First-principles data

Formula  Space group  Case  Theory  Calculated band gap [eV]
MoCr4Zn  F-43m  -  DFT-LDA  0.00
rhombohedral AlCo₂Cu₄  R3m  -  DFT (PBEsol)  0.00
trigonal Ca₃HfMn₂O₉  P3̄m1  -  rSCAN  2.23
orthorhombic Hg₂S₆SeTeZn₆  Imm2  +1.6% (001) biaxial strain  HSE06 hybrid DFT  1.65
tetragonal FH₅Rb₂Sn  I4mm  +2.25% strain along [100], no Poisson relaxation  DFT (PBEsol)  1.76
monoclinic Fe₄MnPt₃  Pm  -  HSE06 hybrid DFT  0.00
tetragonal As₃Be₄Rb  P4/mmm  lattice parameters set to CsBe₄As₃ values  DFT (PBEsol)  0.39
InGaAl6Sb8  Cm  -  DFT (PBEsol)  0.55